NiSrBaSbO<sub>6</sub> (F-43m, cubic), (001) in-plane biaxial strain of -2% | DFT-r2SCAN | ρ 6.832 g/cc | mean nearest-neighbor separation 2.103 angstrom | min. Sr–1NN distance 2.748 angstrom | largest Sr–ligand distance in the first coordination shell 2.801 angstrom | (001) out-of-plane strain 1.782 %
Tl<sub>2</sub>NiNaF<sub>6</sub> (I4/mmm, tetragonal), same cell size and shape as NaPdTl<sub>2</sub>F<sub>6</sub> | DFT-PBEsol | largest single-site spin moment (m<sub>max</sub>) 0.783 μB